Sc9ZrAl2 (P4/mmm) by DFT (r2SCAN) => nearest neighbours (Sc–Sc) 3.12 Å, nearest neighbours (Sc–Al) 3.15 Å, nearest neighbours (Sc–Zr) 3.18 Å
NaHg$_2$O$_2$Cl (P6$_2$22) by DFT (r2SCAN) => nearest neighbours (Hg–O) 2.01 Å, nearest neighbours (Na–O) 2.31 Å, nearest neighbours (Hg–Cl) 3.15 Å
SrNiS$_2$ (P4/nmm) by DFT (r2SCAN) => nearest neighbours (Ni–S) 2.28 Å, nearest neighbours (Sr–S) 2.98 Å
FeNiB (Ima2) by DFT (r2SCAN) => nearest neighbours (B–B) 2.09 Å, nearest neighbours (Ni–B) 2.12 Å, nearest neighbours (Fe–B) 2.15 Å
C$_4$H$_{16}$Cl$_2$CuN$_4$O$_8$ (P$\bar{1}$) by r2SCAN+rVV10 => nearest neighbours (N–H) 1.02 Å, nearest neighbours (H–C) 1.09 Å, nearest neighbours (O–Cl) 1.44 Å, nearest neighbours (N–Cu) 2.01 Å
Ce1 La3 Se8 Tl4 (R-3m) by r2SCAN+rVV10 => nearest neighbours (Ce–Se) 2.99 Å, nearest neighbours (La–Se) 3.01 Å, nearest neighbours (Tl–Se) 3.33 Å
Nb$_4$MoMn (P4/mmm) by DFT (r2SCAN) => nearest neighbours (Nb–Mn) 2.69 Å, nearest neighbours (Nb–Mo) 2.76 Å
Y$_2$MnCo$_3$ (P6$_3$/mmc) by DFT (r2SCAN) => nearest neighbours (Co–Co) 2.56 Å, nearest neighbours (Mn–Co) 2.62 Å, nearest neighbours (Y–Co) 3.02 Å
Tl$_3$PaF$_8$ (Pm$\bar{3}$m) by DFT (r2SCAN) => nearest neighbours (Pa–F) 2.22 Å, nearest neighbours (Tl–F) 2.84 Å
Ti(SO4)2·2H2O (P21/c) by r2SCAN+rVV10 => nearest neighbours (H–O) 1.00 Å, nearest neighbours (S–O) 1.44 Å, nearest neighbours (Ti–O) 1.92 Å
RhCu$_7$ (Fm$\bar{3}$m) by DFT (r2SCAN) => nearest neighbours (Cu–Cu) 2.56 Å, nearest neighbours (Rh–Cu) 2.56 Å
Al$_2$Se$_2$S (C2/m) by r2SCAN+rVV10 => nearest neighbours (Al–S) 2.30 Å, nearest neighbours (Al–Se) 2.33 Å
NaPd$_4$P$_2$ (Cmmm) by DFT (r2SCAN) => nearest neighbours (P–P) 2.23 Å, nearest neighbours (Pd–P) 2.33 Å, nearest neighbours (Na–Pd) 3.01 Å
MgNiSn (F$\bar{4}$3m) by DFT (r2SCAN) => nearest neighbours (Mg–Ni) 2.63 Å, nearest neighbours (Ni–Sn) 2.63 Å
Cu$_6$AuGa$_2$ (Immm) by DFT (r2SCAN) => nearest neighbours (Cu–Cu) 2.44 Å, nearest neighbours (Cu–Ga) 2.46 Å, nearest neighbours (Cu–Au) 2.58 Å
Sc$_3$Pd$_2$Ag$_3$ (P$\bar{6}$2m) by DFT (r2SCAN) => nearest neighbours (Sc–Pd) 2.74 Å, nearest neighbours (Ag–Ag) 2.86 Å
ScTiCoIr (F$\bar{4}$3m) by DFT (r2SCAN) => nearest neighbours (Sc–Co) 2.70 Å, nearest neighbours (Ti–Co) 2.70 Å, nearest neighbours (Ti–Ir) 2.70 Å
La$_3$Ni$_2$Si$_2$N$_3$ (I4/mmm) by DFT (r2SCAN) => nearest neighbours (Si–N) 1.76 Å, nearest neighbours (Ni–Si) 2.27 Å, nearest neighbours (La–N) 2.49 Å
K$_6$Ti$_2$OS$_6$ (P2$_1$/c) by r2SCAN+rVV10 => nearest neighbours (Ti–O) 1.84 Å, nearest neighbours (Ti–S) 2.23 Å, nearest neighbours (K–O) 2.83 Å, nearest neighbours (K–S) 3.05 Å
Pd2Te3 (Pmmn) by r2SCAN+rVV10 => nearest neighbours (Pd–Te) 2.61 Å
K$_2$Pu$_2$O$_7$ (C2/c) by DFT (r2SCAN) => nearest neighbours (Pu–O) 1.83 Å, nearest neighbours (K–O) 2.62 Å
Fe2Pd4Pt3 (C2/m) by DFT (r2SCAN) => nearest neighbours (Fe–Pd) 2.70 Å, nearest neighbours (Fe–Pt) 2.71 Å, nearest neighbours (Pd–Pt) 2.71 Å
Rb$_3$HClF (P2$_1$/m) by r2SCAN+rVV10 => nearest neighbours (Rb–F) 2.69 Å, nearest neighbours (Rb–H) 3.00 Å, nearest neighbours (Rb–Cl) 3.28 Å
FeSiO$_3$ (P2$_1$/c) by r2SCAN+U => nearest neighbours (Si–O) 1.60 Å, nearest neighbours (Fe–O) 1.99 Å